First-principles data

| compound | functional | E_ads(O) at 1/4 ML [eV] | incremental adsorption energy of O from 1/4 to 1/2 ML coverage [eV] |
|---|---|---|---|
| oxygen adsorbed on a Co bilayer on Ni(111) at a strain of -2% | r²SCAN (free layers: 2, k points: 12, layers: 4) | -2.70 | -1.56 |